Calculated properties

According to DFT (LDA), ZrSSe on ZrSe2 with the S plane at the interface (S-Zr-Se upward), sliding from AbC AbC to AbC BcA stacking (anion positions in capital letters, lowest plane first, strained to remove the lattice mismatch) (remark: not checked against measurements) has a unit cell length a of 3.682 angstrom. According to DFT (LDA), HfSSe on ZrS2 with the S plane at the interface (S-Hf-Se upward), sliding from AbC AbC to AbC BcA stacking (anion positions in capital letters, lowest plane first, strained to remove the lattice mismatch) (remark: not checked against measurements) has a unit cell length a of 3.613 angstrom, a change in the electrostatic potential offset (upper vacuum plateau minus lower) of -30.6 mV, a switchable 2D sheet polarization (half the size of the change in dipole per area normal to the plane) of 0.135 pC/m, a ΔE_slide out of AbC AbC stacking of 38.37 meV per unit cell, a sliding barrier normalized by interface area, out of AbC AbC stacking of 3.395 meV/Å^2 and an E_b for sliding from AbC BcA stacking of 0.67 meV per unit cell. At the DFT-r2SCAN level, an α-In2Se3-type monolayer of Al2S2Se (S-Al-Se-Al-S from the bottom) (relaxation started from the polar configuration with the tetrahedral metal site below the octahedral one) (remark: not checked against measurements; another form is lower than the polar one) shows a unit cell length a of 3.621 angstrom, a thickness from atomic positions (z_max − z_min) of 5.98 angstrom, a central-anion displacement above the metal mid-height of 0.331 angstrom, an out-of-plane 2D polarization (positive upward) of -19.12 pC/m and a vacuum-to-vacuum electrostatic potential step (top minus bottom) of -2.159 V. According to DFT (LDA), a bilayer of GaSe-type Ga2SSe (S-Ga-Ga-Se from the bottom) on HfS2 sliding from AbC AbbA to AbC BccB stacking (anion positions in capital letters, lowest plane first, strained to remove the lattice mismatch) (remark: not checked against measurements) has a unit cell length a of 3.593 angstrom, a change in the electrostatic potential offset (upper vacuum plateau minus lower) of -5.3 mV, a switchable 2D sheet polarization (half the size of the change in dipole per area normal to the plane) of 0.023 pC/m, a sliding energy barrier per cell from AbC AbbA stacking of 25.50 meV per unit cell, an areal sliding barrier from AbC AbbA stacking of 2.281 meV/Å^2 and a sliding barrier out of AbC BccB stacking of 5.51 meV per unit cell. At the rev-vdW-DF2 level, WSSe bilayer sliding from AbA BcB to AbA CaC stacking, lower layer Se-W-S and upper layer S-W-Se from the bottom (vertical pressure P_z = 2 GPa, site labels in bottom-up order, uppercase anions) (remark: not checked against measurements) shows a lattice constant a (taken from the isolated layer and kept fixed) of 3.234 angstrom, a change in the electrostatic potential offset (upper vacuum plateau minus lower) of 207.9 mV, a switchable 2D sheet polarization (half the size of the change in dipole per area normal to the plane) of 0.920 pC/m, a single-layer 2D elastic constant C11 of 137.3 N/m and a single-layer 2D elastic constant C12 of 26.4 N/m. According to DFT (LDA), an α-In2Se3-type monolayer of In2SeTe2 (Te-In-Se-In-Te from the bottom) (relaxation started from the polar configuration with the tetrahedral metal site below the octahedral one) (remark: not checked against measurements) has a unit cell length a of 4.209 angstrom, a thickness from atomic positions (z_max − z_min) of 6.93 angstrom, a central-anion displacement above the metal mid-height of 0.471 angstrom, an out-of-plane 2D polarization (positive upward) of -9.3 pC/m and a vacuum-to-vacuum electrostatic potential step (top minus bottom) of -1.051 V. At the r²SCAN+rVV10 level, a bilayer of GaSe-type Ga2SSe (Se-Ga-Ga-S from the bottom) on ZrS2 sliding from AbC AccA to AbC BaaB stacking (sites lettered from the bottom, anions in capitals, strained to a common lattice) (remark: not checked against measurements) shows a unit cell length a of 3.670 angstrom, an ε_biax(ZrS2 layer) of -0.18 %, a biaxial strain of the GaSe-type Ga2SSe (Se-Ga-Ga-S from the bottom) layer of 0.16 %, a magnitude of the electrostatic potential step across a lone GaSe-type Ga2SSe layer on this lattice of 0.215 V, a change in the electrostatic potential offset (upper vacuum plateau minus lower) of -66.5 mV and a switchable 2D sheet polarization (half the size of the change in dipole per area normal to the plane) of 0.294 pC/m. According to optB86b-vdW, the HfSSe/HfSe2 heterobilayer (HfSSe on top, ordered Se-Hf-S from the bottom) under interlayer sliding from AbC AcB to AbC BaC stacking (anion positions in capital letters, lowest plane first, strained to remove the lattice mismatch) (remark: not checked against measurements) has a unit cell length a of 3.698 angstrom, a change in the electrostatic potential offset (upper vacuum plateau minus lower) of -164.1 mV and a switchable 2D sheet polarization (half the size of the change in dipole per area normal to the plane) of 0.726 pC/m. At the r²SCAN+rVV10 level, a bilayer of GaSe-type Ga2SSe (Se-Ga-Ga-S from the bottom) on GaS sliding from AbbA BaaB to AbbA CbbC stacking (sites lettered from the bottom, anions in capitals, strained to a common lattice) (remark: not checked against measurements) shows a unit cell length a of 3.618 angstrom, an ε_biax(GaS layer) of 1.18 %, a biaxial strain of the GaSe-type Ga2SSe (Se-Ga-Ga-S from the bottom) layer of -1.25 %, a magnitude of the electrostatic potential step across a lone GaSe-type Ga2SSe layer on this lattice of 0.214 V, a change in the electrostatic potential offset (upper vacuum plateau minus lower) of -2.2 mV and a switchable 2D sheet polarization (half the size of the change in dipole per area normal to the plane) of 0.010 pC/m. According to rev-vdW-DF2, a bilayer of WSiGeN4 (N-Si-N-W-N-Ge-N from the bottom) on WSi2N4 sliding from AbBcBbA BaAcAaB to AbBcBbA CbBaBbC stacking (sites lettered from the bottom, anions in capitals, strained to a common lattice) (remark: not checked against measurements) has a unit cell length a of 2.933 angstrom, a change in the electrostatic potential offset (upper vacuum plateau minus lower) of -0.6 mV, a switchable 2D sheet polarization (half the size of the change in dipole per area normal to the plane) of 0.002 pC/m and a peak interlayer shear stress (out of AbBcBbA BaAcAaB stacking) of 1208 MPa. At the r²SCAN+rVV10 level, an antiparallel bilayer of CdI2-type ZnBr2 on SnS2 sliding from AbC AcB to AbC BaC stacking (sites lettered from the bottom, anions in capitals, strained to a common lattice) (remark: not checked against measurements) shows a unit cell length a of 3.681 angstrom, an ε_biax(SnS2 layer) of 0.70 %, a biaxial strain of the CdI2-type ZnBr2 layer of -1.16 %, a change in the electrostatic potential offset (upper vacuum plateau minus lower) of -7.8 mV, a switchable 2D sheet polarization (half the size of the change in dipole per area normal to the plane) of 0.035 pC/m and a layer–layer binding energy per unit area, AbC AcB stacked of 13.92 meV/Å^2. According to r²SCAN+rVV10, an α-In2Se3-type monolayer of In2S2Se (S-In-Se-In-S from the bottom) (relaxation started from the polar configuration with the tetrahedral metal site below the octahedral one) (remark: another form is lower than the polar one) has a unit cell length a of 3.912 angstrom.